With DFT (r2SCAN), we obtain for an O atom (bonded to 1 Ga and 2 Zn; 3.11 Å from the defect) at an O vacancy (charge +2; the missing O was bonded to 3 Ga; nearest metals Ga at 1.9 Å, Ga at 2.1 Å, Ga at 2.4 Å, Ga at 3.3 Å and Ga at 3.3 Å) in non-crystalline In–Ga–Zn oxide with [In]:[Ga]:[Zn] = 1:3:2 (remark: not checked against measurements; a learned potential made the glass; includes a lasting rearrangement of the glass; without the cell's charged background, about 0.2 eV higher per unit of positive charge; with the core hole its sign may differ) an initial-state O 1s binding-energy shift (relative to its element's mean in the defect-free film) of -0.36 eV and an initial-state O 1s binding-energy shift (relative to the same atom without the defect) of -0.21 eV. With DFT (r2SCAN), we obtain for an O atom (bonded to 2 In and 2 Ga; 3.23 Å from the defect) at an O vacancy (charge +2; the missing O was bonded to 2 In and 1 Ga; nearest metals Ga at 1.8 Å, In at 2.0 Å, In at 2.5 Å, In at 3.4 Å and Zn at 3.5 Å) in amorphous In-Ga-Zn oxide (In:Ga:Zn = 3:1:1) (remark: not checked against measurements; a learned potential made the glass; includes a lasting rearrangement of the glass; without the cell's charged background, about 0.2 eV higher per unit of positive charge; with the core hole its sign may differ) an initial-state O 1s binding-energy shift (relative to its element's mean in the defect-free film) of 0.96 eV and an initial-state O 1s binding-energy shift (relative to the same atom without the defect) of 0.36 eV. Calculations on an O atom (bonded to 4 Zn; 2.92 Å from the defect) at an O vacancy with one H 2.3 Å away (charge -1; as H on metal; the missing O was bonded to 2 Ga and 1 Zn; the metals nearest to the vacant site are Ga at 1.6 Å, Ga at 1.8 Å, Zn at 2.5 Å, Zn at 2.9 Å and Zn at 3.3 Å) in amorphous Ga-Zn oxide (Ga:Zn = 1:5) with DFT (r2SCAN) (remark: not checked against measurements; a learned potential made the glass; metals trap two of the electrons, and in HSE06 such forms are almost never as stable as charge +1; without the cell's charged background, about 0.2 eV higher per unit of positive charge; with the core hole its sign may differ) yield an initial-state O 1s binding-energy shift (relative to its element's mean in the defect-free film) of 0.11 eV and an initial-state O 1s binding-energy shift (relative to the same atom without the defect) of 0.14 eV. With DFT (r2SCAN), we obtain for an O atom (bonded to 2 Ga and 1 Zn; 2.94 Å from the defect) at interstitial H (charge -1; as a hydroxyl; nearest metals Ga at 2.3 Å, Zn at 2.5 Å, In at 2.6 Å, Ga at 3.1 Å and In at 3.1 Å) in non-crystalline In–Ga–Zn oxide with [In]:[Ga]:[Zn] = 2:3:1 (remark: not checked against measurements; a learned potential made the glass; metals trap two of the electrons, and in HSE06 such forms are almost never as stable as charge +1; includes a lasting rearrangement of the glass; without the cell's charged background, about 0.2 eV higher per unit of positive charge; with the core hole its sign may differ) an initial-state O 1s binding-energy shift (relative to its element's mean in the defect-free film) of 0.19 eV and an initial-state O 1s binding-energy shift (relative to the same atom without the defect) of 0.09 eV. With DFT (r2SCAN), we obtain for an O atom (bonded to 3 In and 1 Zn; 3.33 Å from the defect) at interstitial H (charge -1; as H on metal; nearest metals In at 1.8 Å, In at 1.9 Å, In at 2.8 Å, Ga at 3.1 Å and In at 3.5 Å) in amorphous In-Ga-Zn oxide (In:Ga:Zn = 5:1:6) (remark: not checked against measurements; a learned potential made the glass; usually not the lowest form at this charge; includes a lasting rearrangement of the glass; without the cell's charged background, about 0.2 eV higher per unit of positive charge; with the core hole its sign may differ) an initial-state O 1s binding-energy shift (relative to its element's mean in the defect-free film) of -0.31 eV and an initial-state O 1s binding-energy shift (relative to the same atom without the defect) of 0.01 eV. Calculations on an O atom (bonded to 4 In; 3.40 Å from the defect) at an O vacancy with one H 4.1 Å away (charge +1; as H on metal; the missing O was bonded to 4 In; the metals nearest to the vacant site are In at 2.2 Å, In at 2.3 Å, In at 2.5 Å, In at 2.7 Å and Zn at 2.9 Å) in amorphous ternary oxide containing indium and zinc in a mole ratio of 5 to 1 with DFT (r2SCAN) (remark: not checked against measurements; a learned potential made the glass; without the cell's charged background, about 0.2 eV higher per unit of positive charge; with the core hole its sign may differ) yield an initial-state O 1s binding-energy shift (relative to its element's mean in the defect-free film) of -0.01 eV and an initial-state O 1s binding-energy shift (relative to the same atom without the defect) of -0.07 eV. Calculations on an O atom (bonded to 2 In and 1 Ga; 3.41 Å from the defect) at an O vacancy holding two H (charge +2; as one H on metal and a hydroxyl; the missing O was bonded to 2 Ga; nearest metals Ga at 1.8 Å, Ga at 2.0 Å, Ga at 2.7 Å, In at 3.3 Å and In at 3.5 Å) in amorphous In-Ga oxide (In:Ga = 1:2) with DFT (r2SCAN) (remark: not checked against measurements; a learned potential made the glass; without the cell's charged background, about 0.2 eV higher per unit of positive charge; with the core hole its sign may differ) yield an initial-state O 1s binding-energy shift (relative to its element's mean in the defect-free film) of 0.03 eV and an initial-state O 1s binding-energy shift (relative to the same atom without the defect) of 0.00 eV. Calculations on an O atom (bonded to 1 In, 1 Ga and 2 Zn; 2.86 Å from the defect) at an O vacancy with one H 2.3 Å away (charge +1; as H on metal; the missing O was bonded to 1 In, 1 Ga and 2 Zn; the metals nearest to the vacant site are Ga at 2.0 Å, Zn at 2.2 Å, Zn at 2.4 Å, In at 3.0 Å and Ga at 3.1 Å) in am-InGaZnO4 with DFT (r2SCAN) (remark: not checked against measurements; a learned potential made the glass; without the cell's charged background, about 0.2 eV higher per unit of positive charge; with the core hole its sign may differ) yield an initial-state O 1s binding-energy shift (relative to its element's mean in the defect-free film) of -0.34 eV and an initial-state O 1s binding-energy shift (relative to the same atom without the defect) of -0.15 eV. With DFT (r2SCAN), we obtain for an O atom (bonded to 3 Ga; 3.71 Å from the defect) at an O vacancy holding one H (charge -1; as H on metal; the missing O was bonded to 2 Ga and 1 Zn; nearest metals Ga at 1.3 Å, Ga at 1.7 Å, Zn at 2.1 Å, Ga at 3.0 Å and Ga at 3.5 Å) in non-crystalline In–Ga–Zn oxide with [In]:[Ga]:[Zn] = 1:4:1 (remark: not checked against measurements; a learned potential made the glass; metals trap two of the electrons, and in HSE06 such forms are almost never as stable as charge +1; without the cell's charged background, about 0.2 eV higher per unit of positive charge; with the core hole its sign may differ) an initial-state O 1s binding-energy shift (relative to its element's mean in the defect-free film) of -0.26 eV and an initial-state O 1s binding-energy shift (relative to the same atom without the defect) of 0.02 eV. With DFT (r2SCAN), we obtain for an O atom (bonded to 2 Ga and 1 Zn; 2.97 Å from the defect) at interstitial H (charge -1; as H on metal; nearest metals Ga at 1.6 Å, Ga at 2.1 Å, Ga at 2.5 Å, Ga at 3.0 Å and Ga at 3.7 Å) in amorphous ternary oxide containing gallium and zinc in a mole ratio of 5 to 1 (remark: not checked against measurements; a learned potential made the glass; usually not the lowest form at this charge; includes a lasting rearrangement of the glass; without the cell's charged background, about 0.2 eV higher per unit of positive charge; with the core hole its sign may differ) an initial-state O 1s binding-energy shift (relative to its element's mean in the defect-free film) of -0.21 eV and an initial-state O 1s binding-energy shift (relative to the same atom without the defect) of -0.13 eV. With DFT (r2SCAN), we obtain for an O atom (bonded to 1 In and 3 Zn; 3.54 Å from the defect) at an O vacancy with one H 2.1 Å away (charge -1; as H on metal; the missing O was bonded to 2 In and 2 Zn; the metals nearest to the vacant site are Zn at 1.7 Å, In at 2.0 Å, Zn at 2.3 Å, In at 2.6 Å and Zn at 2.6 Å) in amorphous ternary oxide containing indium and zinc in a mole ratio of 1 to 3 (remark: not checked against measurements; a learned potential made the glass; it may ionize in a larger cell; metals trap two of the electrons, and in HSE06 such forms are almost never as stable as charge +1; without the cell's charged background, about 0.2 eV higher per unit of positive charge; with the core hole its sign may differ) an initial-state O 1s binding-energy shift (relative to its element's mean in the defect-free film) of -0.06 eV and an initial-state O 1s binding-energy shift (relative to the same atom without the defect) of -0.18 eV. Calculations on an O atom (bonded to 1 Ga and 2 Zn; 3.04 Å from the defect) at an O vacancy with one H 2.2 Å away (charge -1; as H on metal; the missing O was bonded to 1 In and 3 Zn; the metals nearest to the vacant site are Zn at 1.5 Å, In at 1.9 Å, Zn at 2.4 Å, Zn at 2.5 Å and Zn at 3.7 Å) in non-crystalline In–Ga–Zn oxide with [In]:[Ga]:[Zn] = 2:1:2 with DFT (r2SCAN) (remark: not checked against measurements; a learned potential made the glass; metals trap two of the electrons, and in HSE06 such forms are almost never as stable as charge +1; without the cell's charged background, about 0.2 eV higher per unit of positive charge; with the core hole its sign may differ) yield an initial-state O 1s binding-energy shift (relative to its element's mean in the defect-free film) of -0.02 eV and an initial-state O 1s binding-energy shift (relative to the same atom without the defect) of -0.07 eV. With DFT (r2SCAN), we obtain for an O atom (bonded to 2 In, 1 Ga and 1 Zn; 2.77 Å from the defect) at an O vacancy with one H 3.7 Å away (charge -1; as H on metal; the missing O was bonded to 1 In, 1 Ga and 2 Zn; the metals nearest to the vacant site are Zn at 1.6 Å, In at 2.0 Å, In at 2.2 Å, Zn at 2.3 Å and Ga at 3.0 Å) in non-crystalline In–Ga–Zn oxide with [In]:[Ga]:[Zn] = 4:2:3 (remark: not checked against measurements; a learned potential made the glass; it may ionize in a larger cell; metals trap two of the electrons, and in HSE06 such forms are almost never as stable as charge +1; without the cell's charged background, about 0.2 eV higher per unit of positive charge; with the core hole its sign may differ) an initial-state O 1s binding-energy shift (relative to its element's mean in the defect-free film) of 0.22 eV and an initial-state O 1s binding-energy shift (relative to the same atom without the defect) of -0.25 eV. With DFT (r2SCAN), we obtain for an O atom (bonded to 4 In; 3.37 Å from the defect) at an O vacancy holding two H (charge 0; as two H on metals; the missing O was bonded to 3 In and 1 Ga; nearest metals Ga at 2.1 Å, In at 2.2 Å, In at 2.2 Å, In at 2.3 Å and In at 3.6 Å) in amorphous In-Ga oxide (In:Ga = 3:1) (remark: not checked against measurements; a learned potential made the glass; with the core hole its sign may differ) an initial-state O 1s binding-energy shift (relative to its element's mean in the defect-free film) of -0.26 eV and an initial-state O 1s binding-energy shift (relative to the same atom without the defect) of -0.04 eV. Calculations on an O atom (bonded to 3 Ga; to 1 In and 2 Ga without the defect; 2.10 Å from the defect) at an O vacancy holding one H (charge -1; as H on metal; the missing O was bonded to 3 Ga; nearest metals Ga at 1.8 Å, Ga at 1.8 Å, Ga at 2.6 Å, Ga at 3.4 Å and Ga at 3.5 Å) in amorphous In-Ga oxide (In:Ga = 1:5) with DFT (r2SCAN) (remark: not checked against measurements; a learned potential made the glass; metals trap two of the electrons, and in HSE06 such forms are almost never as stable as charge +1; includes a lasting rearrangement of the glass; without the cell's charged background, about 0.2 eV higher per unit of positive charge; with the core hole its sign may differ) yield an initial-state O 1s binding-energy shift (relative to its element's mean in the defect-free film) of 0.07 eV and an initial-state O 1s binding-energy shift (relative to the same atom without the defect) of -0.11 eV. Calculations on an O atom (bonded to 2 In and 2 Zn; to 2 In and 1 Zn without the defect; 3.48 Å from the defect) at interstitial H (charge -1; as a hydroxyl; nearest metals Zn at 2.5 Å, In at 2.5 Å, Zn at 2.5 Å, In at 2.9 Å and Zn at 3.1 Å) in amorphous In-Zn oxide (In:Zn = 2:1) with DFT (r2SCAN) (remark: not checked against measurements; a learned potential made the glass; it may ionize in a larger cell; metals trap two of the electrons, and in HSE06 such forms are almost never as stable as charge +1; without the cell's charged background, about 0.2 eV higher per unit of positive charge; with the core hole its sign may differ) yield an initial-state O 1s binding-energy shift (relative to its element's mean in the defect-free film) of -0.41 eV and an initial-state O 1s binding-energy shift (relative to the same atom without the defect) of 0.30 eV. Calculations on an O atom (neighbours Ga at 1.82 Å (which has 4 O), Ga at 1.93 Å (5 O), Zn at 2.01 Å (4 O); 1.91 Å from the defect) at an O vacancy (charge +2; the missing O was bonded to 2 Ga and 1 Zn; nearest metals Zn at 2.1 Å, Ga at 2.1 Å, Ga at 2.5 Å, Ga at 3.1 Å and Ga at 3.7 Å) in amorphous ternary oxide containing gallium and zinc in a mole ratio of 1 to 1 with DFT (r2SCAN) (remark: not checked against measurements; a learned potential made the glass; includes a lasting rearrangement of the glass; without the cell's charged background, about 0.2 eV higher per unit of positive charge; with the core hole its sign may differ) yield an initial-state O 1s binding-energy shift (relative to its element's mean in the defect-free film) of 0.27 eV and an initial-state O 1s binding-energy shift (relative to the same atom without the defect) of 0.74 eV. With DFT (r2SCAN), we obtain for an O atom (neighbours Zn at 1.94 Å (which has 4 O), Zn at 1.97 Å (4 O), Zn at 2.00 Å (4 O), In at 2.19 Å (4 O); 3.15 Å from the defect) at an O vacancy (charge 0; the missing O was bonded to 1 In and 3 Zn; nearest metals Zn at 1.6 Å, In at 1.6 Å, Zn at 2.2 Å, Zn at 2.8 Å and In at 3.3 Å) in amorphous ternary oxide containing indium and zinc in a mole ratio of 1 to 2 (remark: not checked against measurements; a learned potential made the glass; it may ionize in a larger cell; with the core hole its sign may differ) an initial-state O 1s binding-energy shift (relative to its element's mean in the defect-free film) of -0.08 eV and an initial-state O 1s binding-energy shift (relative to the same atom without the defect) of -0.54 eV. Calculations on an O atom (bonded to 2 In and 2 Zn; to 3 In and 1 Zn without the defect; 2.03 Å from the defect) at an O vacancy (charge +2; the missing O was bonded to 1 In and 3 Zn; nearest metals Zn at 1.9 Å, Zn at 2.1 Å, In at 2.5 Å, Zn at 2.6 Å and Zn at 3.1 Å) in amorphous In-Ga-Zn oxide (In:Ga:Zn = 2:1:3) with DFT (r2SCAN) (remark: not checked against measurements; a learned potential made the glass; without the cell's charged background, about 0.2 eV higher per unit of positive charge; with the core hole its sign may differ) yield an initial-state O 1s binding-energy shift (relative to its element's mean in the defect-free film) of 0.23 eV and an initial-state O 1s binding-energy shift (relative to the same atom without the defect) of 0.27 eV. With DFT (r2SCAN), we obtain for an O atom (bonded to 2 In and 2 Zn; 3.62 Å from the defect) at an O vacancy (charge 0; the missing O was bonded to 2 In, 1 Ga and 1 Zn; nearest metals In at 1.7 Å, In at 1.9 Å, Zn at 2.6 Å, Ga at 3.2 Å and Ga at 3.3 Å) in non-crystalline In–Ga–Zn oxide with [In]:[Ga]:[Zn] = 5:1:3 (remark: not checked against measurements; a learned potential made the glass; with the core hole its sign may differ) an initial-state O 1s binding-energy shift (relative to its element's mean in the defect-free film) of 0.09 eV and an initial-state O 1s binding-energy shift (relative to the same atom without the defect) of -0.16 eV. With DFT (r2SCAN), we obtain for an O atom (bonded to 2 In and 2 Ga; 2.96 Å from the defect) at an O vacancy holding one H (charge +1; as H on metal; the missing O was bonded to 1 In, 1 Ga and 1 Zn; nearest metals Ga at 1.7 Å, In at 2.0 Å, Zn at 3.2 Å, Ga at 3.2 Å and In at 3.7 Å) in non-crystalline In–Ga–Zn oxide with [In]:[Ga]:[Zn] = 3:2:1 (remark: not checked against measurements; a learned potential made the glass; includes a lasting rearrangement of the glass; without the cell's charged background, about 0.2 eV higher per unit of positive charge; with the core hole its sign may differ) an initial-state O 1s binding-energy shift (relative to its element's mean in the defect-free film) of -0.05 eV and an initial-state O 1s binding-energy shift (relative to the same atom without the defect) of 0.08 eV. With DFT (r2SCAN), we obtain for an O atom (bonded to 1 In and 3 Zn; 3.32 Å from the defect) at an O vacancy holding one H (charge +1; as H on metal; the missing O was bonded to 1 In and 2 Zn; nearest metals Zn at 1.7 Å, Zn at 1.9 Å, In at 2.2 Å, Zn at 3.3 Å and Zn at 3.5 Å) in amorphous ternary oxide containing indium and zinc in a mole ratio of 1 to 1 (remark: not checked against measurements; a learned potential made the glass; without the cell's charged background, about 0.2 eV higher per unit of positive charge; with the core hole its sign may differ) an initial-state O 1s binding-energy shift (relative to its element's mean in the defect-free film) of 0.25 eV and an initial-state O 1s binding-energy shift (relative to the same atom without the defect) of 0.18 eV. With DFT (r2SCAN), we obtain for an O atom (bonded to 1 In and 2 Ga; 3.27 Å from the defect) at an O vacancy (charge +2; the missing O was bonded to 1 In and 2 Ga; nearest metals Ga at 2.1 Å, In at 2.3 Å, Ga at 2.4 Å, Ga at 3.0 Å and In at 3.5 Å) in amorphous In-Ga oxide (In:Ga = 1:1) (remark: not checked against measurements; a learned potential made the glass; without the cell's charged background, about 0.2 eV higher per unit of positive charge; with the core hole its sign may differ) an initial-state O 1s binding-energy shift (relative to its element's mean in the defect-free film) of 0.42 eV and an initial-state O 1s binding-energy shift (relative to the same atom without the defect) of 0.58 eV. Calculations on an O atom (bonded to 3 Ga; 2.52 Å from the defect) at an O vacancy (charge 0; the missing O was bonded to 3 Ga; nearest metals Ga at 1.6 Å, Ga at 1.8 Å, Ga at 2.1 Å, Ga at 3.1 Å and Ga at 3.3 Å) in am-Ga2O3 with DFT (r2SCAN) (remark: not checked against measurements; a learned potential made the glass; with the core hole its sign may differ) yield an initial-state O 1s binding-energy shift (relative to its element's mean in the defect-free film) of 0.67 eV and an initial-state O 1s binding-energy shift (relative to the same atom without the defect) of 0.52 eV. With DFT (r2SCAN), we obtain for an O atom (bonded to 1 In, 1 Ga and 2 Zn; to 1 In, 1 Ga and 1 Zn without the defect; 3.98 Å from the defect) at interstitial H (charge +1; as a hydroxyl; nearest metals Ga at 2.5 Å, Ga at 2.5 Å, Zn at 2.9 Å, In at 3.0 Å and In at 3.9 Å) in amorphous In-Ga-Zn oxide (In:Ga:Zn = 1:2:1) (remark: not checked against measurements; a learned potential made the glass; without the cell's charged background, about 0.2 eV higher per unit of positive charge; with the core hole its sign may differ) an initial-state O 1s binding-energy shift (relative to its element's mean in the defect-free film) of 0.49 eV and an initial-state O 1s binding-energy shift (relative to the same atom without the defect) of 0.60 eV. Calculations on an O atom (bonded to 1 Ga and 3 Zn; 3.35 Å from the defect) at interstitial H (charge +1; as a hydroxyl; nearest metals Zn at 2.4 Å, Zn at 2.6 Å, Ga at 2.6 Å, In at 2.8 Å and Ga at 2.8 Å) in non-crystalline In–Ga–Zn oxide with [In]:[Ga]:[Zn] = 1:1:2 with DFT (r2SCAN) (remark: not checked against measurements; a learned potential made the glass; without the cell's charged background, about 0.2 eV higher per unit of positive charge; with the core hole its sign may differ) yield an initial-state O 1s binding-energy shift (relative to its element's mean in the defect-free film) of 0.40 eV and an initial-state O 1s binding-energy shift (relative to the same atom without the defect) of 0.12 eV. With DFT (r2SCAN), we obtain for an O vacancy (charge 0) in non-crystalline In–Ga–Zn oxide with [In]:[Ga]:[Zn] = 2:1:1 (remark: not checked against measurements; a learned potential made the glass; with the core hole its sign may differ; some sites may ionize in a larger cell; some sites include a lasting rearrangement of the glass) an initial-state O 1s binding-energy shift (averaged over the O within 4 Å of the defect, relative to the same atoms without it, mean over 33 sites) of 0.05 eV, an initial-state O 1s binding-energy shift (averaged over the O within 4 Å of the defect, relative to the same atoms without it, lowest of 33 sites) of -0.11 eV, an initial-state O 1s binding-energy shift (averaged over the O within 4 Å of the defect, relative to the same atoms without it, highest of 33 sites) of 0.28 eV and a scatter (1σ) of the initial-state O 1s binding-energy shift (among 33 sites, each averaged over the O within 4 Å of the defect, relative to the same atoms without it) of 0.08 eV. With DFT (r2SCAN), we obtain for an O atom (bonded to 4 In; 2.75 Å from the defect) at an O vacancy holding two H (charge 0; as two H on metals; the missing O was bonded to 3 In and 1 Zn; nearest metals In at 2.2 Å, Zn at 2.2 Å, In at 2.3 Å, In at 2.5 Å and Ga at 3.2 Å) in non-crystalline In–Ga–Zn oxide with [In]:[Ga]:[Zn] = 4:1:1 (remark: not checked against measurements; a learned potential made the glass; with the core hole its sign may differ) an initial-state O 1s binding-energy shift (relative to its element's mean in the defect-free film) of -0.07 eV and an initial-state O 1s binding-energy shift (relative to the same atom without the defect) of 0.10 eV. Calculations on an O atom (bonded to 2 Ga and 1 Zn; 3.22 Å from the defect) at an O vacancy holding one H (charge +1; as H on metal; the missing O was bonded to 2 Ga and 1 Zn; nearest metals Ga at 1.8 Å, Zn at 2.1 Å, Ga at 2.7 Å, Ga at 3.6 Å and Ga at 3.6 Å) in amorphous ternary oxide containing gallium and zinc in a mole ratio of 2 to 1 with DFT (r2SCAN) (remark: not checked against measurements; a learned potential made the glass; without the cell's charged background, about 0.2 eV higher per unit of positive charge; with the core hole its sign may differ) yield an initial-state O 1s binding-energy shift (relative to its element's mean in the defect-free film) of 0.56 eV and an initial-state O 1s binding-energy shift (relative to the same atom without the defect) of 0.28 eV. Calculations on an O atom (bonded to 4 Zn; 3.21 Å from the defect) at interstitial H (charge +1; as a hydroxyl; nearest metals Zn at 2.2 Å, Zn at 2.3 Å, Zn at 2.4 Å, Zn at 2.5 Å and Zn at 2.6 Å) in amorphous ternary oxide containing indium and zinc in a mole ratio of 1 to 5 with DFT (r2SCAN) (remark: not checked against measurements; a learned potential made the glass; without the cell's charged background, about 0.2 eV higher per unit of positive charge; with the core hole its sign may differ) yield an initial-state O 1s binding-energy shift (relative to its element's mean in the defect-free film) of 0.44 eV and an initial-state O 1s binding-energy shift (relative to the same atom without the defect) of -0.11 eV. Calculations on an O atom (bonded to 4 Zn; 2.58 Å from the defect) at an O vacancy with one H 3.4 Å away (charge -1; as H on metal; the missing O was bonded to 1 Ga and 2 Zn; the metals nearest to the vacant site are Zn at 1.6 Å, Zn at 1.7 Å, Zn at 2.1 Å, Zn at 2.2 Å and Zn at 3.3 Å) in non-crystalline In–Ga–Zn oxide with [In]:[Ga]:[Zn] = 1:1:4 with DFT (r2SCAN) (remark: not checked against measurements; a learned potential made the glass; it may ionize in a larger cell; metals trap two of the electrons, and in HSE06 such forms are almost never as stable as charge +1; includes a lasting rearrangement of the glass; without the cell's charged background, about 0.2 eV higher per unit of positive charge; with the core hole its sign may differ) yield an initial-state O 1s binding-energy shift (relative to its element's mean in the defect-free film) of -0.11 eV and an initial-state O 1s binding-energy shift (relative to the same atom without the defect) of -0.12 eV.